Simulation summary

Within r2SCAN, PSZr (P4/nmm) is found to have a mean Bader charge on zirconium atoms of 1.93 e, a mean Bader charge on phosphorus atoms of -0.73 e and a mean Bader charge on sulfur atoms of -1.20 e.
Within r2SCAN+rVV10, LaAuSb (P63/mmc) is found to have a mean Bader charge on lanthanum atoms of 1.60 e, a mean Bader charge on gold atoms of -0.93 e and a mean Bader charge on antimony atoms of -0.67 e.
Within r2SCAN, As2BaOSc2 (P4/mmm) is found to have a mean Bader charge on barium atoms of 1.41 e, a mean Bader charge on scandium atoms of 1.72 e, a mean Bader charge on arsenic atoms of -1.71 e and a mean Bader charge on oxygen atoms of -1.44 e.
CrSn(SO4)2 (C2/m) was studied in r2SCAN+U, where its mean Bader charge on chromium atoms equals 1.61 e, its mean Bader charge on tin atoms equals 1.63 e, its mean Bader charge on sulfur atoms equals 4.06 e and its mean Bader charge on oxygen atoms equals -1.42 e.
Na4Ru(NO2)6·H2O (C2/c) was studied in r2SCAN, where its mean Bader charge on sodium atoms equals 0.90 e, its mean Bader charge on ruthenium atoms equals 1.30 e, its mean Bader charge on nitrogen atoms equals 0.44 e, its mean Bader charge on hydrogen atoms equals 0.63 e and its mean Bader charge on oxygen atoms equals -0.68 e.
Within r2SCAN, Ca8InN4 (I4/m) is found to have a mean Bader charge on calcium atoms of 1.31 e, a mean Bader charge on indium atoms of -2.09 e and a mean Bader charge on nitrogen atoms of -2.10 e.
Au2Pd5Ta (I4/mmm) was studied in r2SCAN, where its mean Bader charge on tantalum atoms equals 1.66 e, its mean Bader charge on palladium atoms equals -0.27 e and its mean Bader charge on gold atoms equals -0.15 e.
Within r2SCAN, N5Na3Si3 (P-1) is found to have a mean Bader charge on sodium atoms of 0.85 e, a mean Bader charge on silicon atoms of 3.14 e and a mean Bader charge on nitrogen atoms of -2.39 e.
Within r2SCAN+U, Bi2CaFeO6 (R3) is found to have a mean Bader charge on calcium atoms of 1.58 e, a mean Bader charge on bismuth atoms of 2.02 e, a mean Bader charge on iron atoms of 1.90 e and a mean Bader charge on oxygen atoms of -1.25 e.
Al4V2O9 (P-3c1) was studied in r2SCAN+U, where its mean Bader charge on aluminum atoms equals 2.59 e, its mean Bader charge on vanadium atoms equals 1.95 e and its mean Bader charge on oxygen atoms equals -1.58 e.
Gd16Ir4In4O (F-43m) was studied in r2SCAN, where its mean Bader charge on gadolinium atoms equals 1.06 e, its mean Bader charge on iridium atoms equals -2.50 e, its mean Bader charge on indium atoms equals -1.38 e and its mean Bader charge on oxygen atoms equals -1.49 e.
Within r2SCAN, Cs3F8Nb (P63mc) is found to have a mean Bader charge on cesium atoms of 0.93 e, a mean Bader charge on niobium atoms of 3.15 e and a mean Bader charge on fluorine atoms of -0.74 e.